Simulation summary

Crystal & Symmetry & Case & Method & Remark & Result \\
\hline
Ba2AsSe3Br & Pnma & Sn on As's site & r2SCAN+rVV10 with HSE06 band edges & - & transition level ε(0/-1) measured from the VBM 0.86 eV; transition level ε(0/-1) measured down from the CBM 1.73 eV \\
hafnium oxysulfide & P213, no. 198 & Hf-site Dy & HSE06 & further charges may be stable; 4f levels left out & transition level ε(0/-1) measured from the VBM 0.10 eV; transition level ε(0/-1) measured down from the CBM 3.91 eV \\
YPd5Al2 & I4/mmm & (101) surface, ending in Pd over Al, Pd and Y & r2SCAN & - & WF 4.32 eV \\
SnVO(PO4) & P-1 & (100) surface, ending in O over Sn & r2SCAN+U & - & O surface-atom displacement along the outward normal, referenced to the slab center -0.15 Å \\
zinc orthoarsenate & P21/c, no. 14 & Zn vacancy, 4e site, x = 0.02, y = 0.14, z = 0.61, in the growth limit that most favours the defect & r2SCAN with HSE06 band edges & - & E_f(q = +2, EF = E_VBM) 1.62 eV; E_f(q = +1, EF = E_VBM) 2.95 eV; E_f(q = 0, EF = E_VBM) 3.92 eV; E_f(q = -1, EF = E_VBM) 5.17 eV; E_f(q = -2, EF = E_VBM) 7.05 eV \\
Y4Al2O9 & P21/c & Cl on O's site, site 4e at 0.08 0.51 0.39, in the growth that favours it most & r2SCAN with HSE06 band edges & - & defect formation enthalpy with the Fermi energy at midgap -0.45 eV \\
SbOF3 & P-1 & F vacancy, site 2i at 0.4 0.13 0.27 & r2SCAN+rVV10 with HSE06 band edges & - & zero-phonon line for hole capture in charge state 0 2.99 eV; Franck–Condon relaxation energy on hole trapping by the 0 charge state 1.75 eV; mean phonon energy Eph for capture of a hole by the 0 charge state 44 meV; lower limit of the Huang-Rhys parameter for hole capture at q = 0 39.8; classical barrier for nonradiative hole capture in charge state 0 0.22 eV; luminescence band maximum for radiative capture of a hole by the defect with charge 0 1.23 eV \\
double perovskite Ba2ScSbO6 & - & Sc-site Zr, at the defect's most favorable μ limit & r2SCAN with HSE06 band edges & - & defect formation enthalpy with the Fermi energy at midgap -0.43 eV \\
Ag2Ga2Se3S & C2, no. 5 & Se-site F, 2a site, fractional coordinates 0, 0.72, 0, growth limit where the defect forms most readily & r2SCAN with HSE06 band edges & - & defect formation enthalpy with the Fermi energy at midgap 1.17 eV \\
In2Se2S & I41md & F on Se's site, in the growth that favours it most & r2SCAN+rVV10 with HSE06 band edges & further charges may be stable & E_f(q = +1, EF = E_VBM) -0.23 eV; E_f(q = -1, EF = E_VBM) 2.59 eV \\
strontium hexafluorogermanate(01-12) surface & R-3, no. 148 & F-terminated, with 2 F beneath & r2SCAN & - & F surface-atom displacement along the outward normal, referenced to the slab center -0.21 Å \\
Cu2Al2SeS3 & C2 & interstitial H & r2SCAN with HSE06 band edges & further charges may be stable & ZPL of the conduction-band-to-defect transition (initial charge state +1) 1.62 eV; relaxation energy for electron capture in charge state +1 1.78 eV \\
low quartz (silicon dioxide) & - & Pt interstitial & HSE06 & - & transition level ε(+2/+1) measured from the VBM 1.71 eV; transition level ε(+2/+1) measured down from the CBM 6.10 eV; transition level ε(+1/0) measured from the VBM 3.59 eV; transition level ε(+1/0) measured down from the CBM 4.21 eV; transition level ε(0/-2) measured from the VBM 6.25 eV; transition level ε(0/-2) measured down from the CBM 1.56 eV \\
HgCdO2 & C2/m & interstitial H & DD-RSH-CAM & The perfect crystal gains by a distortion that a defect or a carrier set off in another calculation, so it is probably unstable at 0 K, and these numbers are for the undistorted form & transition level ε(+1/0) measured from the VBM 2.80 eV; transition level ε(+1/0) measured down from the CBM 0.07 eV \\
indium niobate & P2/c, no. 13 & H interstitial & DD-RSH-CAM & further charges may be stable & emission bandwidth at 300 K for hole capture by a center of charge 0 0.74 eV \\
κ-Co3AlC & Pm-3m & (100) surface, ending in Co2C over CoAl and, on the other side, ending in CoAl over Co2C & r2SCAN & - & surface energy γ̄ (mean of top and bottom surfaces) 2.05 J m-2; mean tensile surface stress averaged over in-plane directions 3.2 N/m \\
monoclinic hafnium dioxide & - & O-site C neighboring Hf-site Lu & r2SCAN & - & metastable transition level ε(+4/+3) measured from the VBM 0.90 eV; metastable transition level ε(+2/+1) measured from the VBM 2.43 eV; metastable transition level ε(+1/0) measured from the VBM 2.22 eV; metastable transition level ε(0/-1) measured from the VBM 2.75 eV; metastable transition level ε(-1/-2) measured from the VBM 2.48 eV; metastable transition level ε(-2/-3) measured from the VBM 2.68 eV \\
Ag2BeGeS4(001) surface & I-4, no. 82 & terminated by a half-occupied layer of AgBe, with 2 S beneath, from the bulk band edges & HSE06 & - & VBM depth below vacuum 6.90 eV \\
α-caesium bifluoride(112) surface & - & F-terminated, with Cs2H2F2 beneath, from the bulk band edges & r2SCAN & - & conduction band minimum below the vacuum level 0.07 eV \\
SrV(BO3)2(10-1) surface & P-1, no. 2 & O-terminated, with a half-occupied layer of Sr and B beneath, from the bulk band edges & r2SCAN+U & - & conduction band minimum below the vacuum level 4.39 eV \\
Zr3Te & P42/n, no. 86 & single Te ↔ Zr site swap, charge: 0 & r2SCAN & - & energy required to interchange two atoms on nearby lattice sites 2.64 eV \\
rock-salt manganese(II) selenide(210) surface & - & MnSe-terminated, with MnSe beneath & r2SCAN & - & specific surface energy 0.54 J m-2 \\
orthorhombic yttrium trifluoride & Pnma, no. 62 & Ar diffusing interstitially, neutral charge state & r2SCAN & In r2SCAN another form that isn't compact lies up to 0.2 eV below the one that the barrier counts from & migration barrier along [0 1 0] 0.31 eV; migration barrier ΔEm in all three dimensions (upper limit) 0.98 eV \\
spinel ZnSc2O4(100) surface & - & terminated by a half-occupied layer of Zn, with Sc2O4 beneath & r2SCAN & - & height of occupied surface states above the valence-band maximum (VBM) 0.21 eV; azimuthally averaged tensile surface stress -0.9 N/m \\
chalcopyrite-type zinc tin antimonide & - & Zn-site Al & r2SCAN+rVV10 with HSE06 band edges & - & transition level ε(+1/0) measured from the VBM 0.57 eV; transition level ε(+1/0) measured down from the CBM 0.00 eV \\
Ca9CdO10 & C2/m, no. 12 & Ca-on-Cd antisite, at the defect's most favorable μ limit & r2SCAN with HSE06 band edges & further charges may be stable & defect formation enthalpy with the Fermi energy at midgap 0.00 eV \\
Ti3Rh2In3 & P-62m & (11-20) surface, ending in 2 Rh over Ti & r2SCAN & - & WF 4.46 eV \\
MgCd2Se2S & Cmc21, no. 36 & Se-site F, at the defect's most favorable μ limit & r2SCAN+rVV10 with HSE06 band edges & further charges may be stable & E_f(q = +1, EF = E_VBM) 0.17 eV; E_f(q = -1, EF = E_VBM) 4.07 eV \\
RbBa4Sb3O & I4/mcm & (101) surface, ending in half a plane of RbBa2 over Sb & r2SCAN+rVV10 & - & Rb surface-atom displacement along the outward normal, referenced to the slab center 0.04 Å; Ba surface-atom displacement along the outward normal, referenced to the slab center -0.30 Å \\
tetragonal yttrium oxyfluoride & P4/nmm, no. 129 & O-on-F antisite & HSE06 & further charges may be stable & transition level ε(0/-1) measured from the VBM 0.90 eV; transition level ε(0/-1) measured down from the CBM 5.73 eV \\
W3Te2Se4 & P-6m2, no. 187 & Se-on-W antisite, position 1a, x/a = 0, y/b = 0, z/c = 0 & r2SCAN+rVV10 with HSE06 band edges & - & number of singly occupied orbitals in the +2 charge state 0.00; number of singly occupied orbitals in the 0 charge state 0.00; number of singly occupied orbitals in the -1 charge state 1; number of singly occupied orbitals in the -2 charge state 0.00 \\
GeV4S8(100) surface & F-43m, no. 216 & terminated by 2 S, with 2 S and 2 V beneath, from the bulk band edges & r2SCAN & - & conduction band minimum below the vacuum level 5.15 eV \\